1. Ba₁₄SrCa (P4/mmm, no. 123): DFT-r2SCAN mean atomic volume 65.4 Å^3/atom
2. Ca₂Ag₃In₂ (C2/m, no. 12): DFT-r2SCAN mean atomic volume 24.1 Å^3/atom
3. Rb2BaNpSe4 (P2/m): r²SCAN+rVV10 mean atomic volume 34.3 Å^3/atom
4. K2ScCrO4 (P2/m): r²SCAN+U mean atomic volume 12.8 Å^3/atom